Computed values

## MgRh4ZnGa2 (#123), P4/mmm order with 100% unlike pairs
PBEsol+DMFT results
largest long-lived d-shell local moment in the paramagnetic state: 0.035 Bohr magnetons
max. d-shell μ_inst: 1.112 Bohr magnetons
quasiparticle mass enhancement 1/Z: 1.116